DFT results

Within r²SCAN, Zr9Ta7N24 (R-3) is found to have a net magnetic moment of 0.00 μB/atom.
SrZr4SbN2 (Cmcm) was studied in r²SCAN, where its net magnetic moment equals 0.00 μB/atom.
monoclinic Cu₂NaS₆ScSrTi (P2₁) was studied in r2SCAN+rVV10, where its net magnetic moment equals 0.00 μB/atom.
rhombohedral AuNSc₂ (R3̄m) was studied in r²SCAN (remark: the magnetic order is undecided), where its net magnetic moment equals 0.08 μB/atom.
BaTi4N4 (P-42m) was studied in r²SCAN, where its net magnetic moment equals 0.00 μB/atom.
Within r²SCAN, Y2Mg3N4 (P63/mmc) is found to have a net magnetic moment of 0.00 μB/atom.
Within r2SCAN+rVV10, triclinic B₃F₃N₃Sb (P1) is found to have a net magnetic moment of 0.00 μB/atom.
orthorhombic BNiO₃ (Cmcm) was studied in r²SCAN, where its net magnetic moment equals 0.20 μB/atom.
Within HSE06+D3, orthorhombic CaTaO₂N (calcium tantalum oxynitride) (P2₁2₁2₁) is found to have a net magnetic moment of 0.00 μB/atom.
tetragonal Ge₃NbZr₄ (I4/mcm) was studied in r²SCAN, where its net magnetic moment equals 0.00 μB/atom.
Within r2SCAN+rVV10, rhombohedral O₄₅Sb₃₂ (R3m) is found to have a net magnetic moment of 0.00 μB/atom.
Within r²SCAN, orthorhombic Fe₃Os₄Ru (Amm2) is found to have a net magnetic moment of 0.00 μB/atom.